DFT results

compound  space group  functional  result
Ca2ZnSn  Amm2  r2SCAN  electrons per atom (filled shells, Zn 3d) 10; band centre from the Fermi level (filled shells, Zn 3d) -7.08 eV; electrons per atom (filled shells, Sn 5s) 1.7; band centre from the Fermi level (filled shells, Sn 5s) -6.99 eV; electrons per atom (filled shells, Sn 5p) 4.3; band centre from the Fermi level (filled shells, Sn 5p) -1.58 eV
Sr2Pd3Cu  R-3m  r2SCAN  electrons per atom (filled shells, Pd 4d) 9.6; band centre from the Fermi level (filled shells, Pd 4d) -2.80 eV; electrons per atom (filled shells, Cu 3d) 9.8; band centre from the Fermi level (filled shells, Cu 3d) -2.60 eV
Ba4CoTi2O10  Cmce  r2SCAN+U  electrons per atom (filled shells, Ba 5p) 5.9; band centre from the valence band top (filled shells, Ba 5p) -10.61 eV; electrons per atom (filled shells, Co 3d) 6.9; band centre from the valence band top (filled shells, Co 3d) -3.27 eV; electrons per atom (filled shells, Ti 3d) 2.0; band centre from the valence band top (filled shells, Ti 3d) -2.81 eV
Ba3InP3  Pnma  r2SCAN+rVV10  electrons per atom (filled shells, Ba 5p) 6.0; band centre from the valence band top (filled shells, Ba 5p) -12.94 eV; electrons per atom (filled shells, In 5s) 1.1; band centre from the valence band top (filled shells, In 5s) -5.91 eV; electrons per atom (filled shells, In 5p) 2.0; electrons per atom (filled shells, P 3p) 4.6
IrVSe4  Cm  r2SCAN+rVV10  electrons per atom (filled shells, Ir 5d) 7.6; band centre from the Fermi level (filled shells, Ir 5d) -3.56 eV; electrons per atom (filled shells, V 3d) 3.8; band centre from the Fermi level (filled shells, V 3d) -2.60 eV; electrons per atom (filled shells, Se 4p) 4.3; band centre from the Fermi level (filled shells, Se 4p) -3.57 eV
DyPtGe  Pnma  r2SCAN  electrons per atom (filled shells, Dy 5d) 2.1; band centre from the Fermi level (filled shells, Dy 5d) -2.94 eV; electrons per atom (filled shells, Pt 5d) 8.9; band centre from the Fermi level (filled shells, Pt 5d) -3.77 eV; electrons per atom (filled shells, Ge 4s) 1.4; band centre from the Fermi level (filled shells, Ge 4s) -9.15 eV
CsKUSe4  Cmcm  r2SCAN+rVV10  electrons per atom (filled shells, Cs 5p) 6.0; band centre from the valence band top (filled shells, Cs 5p) -7.89 eV; electrons per atom (filled shells, K 3p) 6.0; band centre from the valence band top (filled shells, K 3p) -13.80 eV; electrons per atom (filled shells, U 6d) 3.0; electrons per atom (filled shells, U 5f) 2.9
ScCrF5  P21/c  r2SCAN+U  electrons per atom (filled shells, Sc 3d) 1.0; band centre from the valence band top (filled shells, Sc 3d) -6.26 eV; electrons per atom (filled shells, Cr 3d) 4.3; band centre from the valence band top (filled shells, Cr 3d) -1.18 eV; electrons per atom (filled shells, F 2p) 5.6; band centre from the valence band top (filled shells, F 2p) -5.52 eV
La3Ag2Sn  Cmmm  r2SCAN  electrons per atom (filled shells, La 5d) 2.2; band centre from the Fermi level (filled shells, La 5d) -1.76 eV; electrons per atom (filled shells, La 4f) 0.1; band centre from the Fermi level (filled shells, La 4f) -1.34 eV; electrons per atom (filled shells, Ag 4d) 9.8; band centre from the Fermi level (filled shells, Ag 4d) -4.94 eV
La4YMg5  P4/mmm  r2SCAN  electrons per atom (filled shells, La 5d) 2.8; band centre from the Fermi level (filled shells, La 5d) -1.09 eV; electrons per atom (filled shells, La 4f) 0.1; band centre from the Fermi level (filled shells, La 4f) -0.62 eV; electrons per atom (filled shells, Y 4d) 2.4; band centre from the Fermi level (filled shells, Y 4d) -1.05 eV
La4YTe7  Cm  r2SCAN+rVV10  electrons per atom (filled shells, Te 5p) 4.5; band centre from the Fermi level (filled shells, Te 5p) -3.33 eV
molybdenum disulfide (MoS2)  P-6m2  r2SCAN+rVV10  electrons per atom (filled shells, Mo 4d) 5.1; band centre from the valence band top (filled shells, Mo 4d) -3.63 eV; electrons per atom (filled shells, S 3p) 4.3; band centre from the valence band top (filled shells, S 3p) -3.86 eV
V3Cr3Mn2  Pmmm  r2SCAN  electrons per atom (filled shells, V 3d) 3.9; band centre from the Fermi level (filled shells, V 3d) -1.73 eV; electrons per atom (filled shells, Cr 3d) 5.1; band centre from the Fermi level (filled shells, Cr 3d) -2.00 eV; electrons per atom (filled shells, Mn 3d) 5.8; band centre from the Fermi level (filled shells, Mn 3d) -2.44 eV
Mn4NiPd5  C2/m  r2SCAN  electrons per atom (filled shells, Mn 3d) 5.4; band centre from the Fermi level (filled shells, Mn 3d) -3.20 eV; electrons per atom (filled shells, Ni 3d) 8.9; band centre from the Fermi level (filled shells, Ni 3d) -1.15 eV; electrons per atom (filled shells, Pd 4d) 9.4; band centre from the Fermi level (filled shells, Pd 4d) -3.07 eV
CaAc2IrO6  P21/c  r2SCAN  electrons per atom (filled shells, O 2p) 4.9; band centre from the valence band top (filled shells, O 2p) -3.72 eV
CrHfTe4  P2/m  r2SCAN+rVV10  electrons per atom (filled shells, Cr 3d) 4.9; band centre from the Fermi level (filled shells, Cr 3d) -1.91 eV; electrons per atom (filled shells, Hf 5d) 2.9; electrons per atom (filled shells, Te 5s) 1.8; band centre from the Fermi level (filled shells, Te 5s) -10.85 eV; electrons per atom (filled shells, Te 5p) 4.3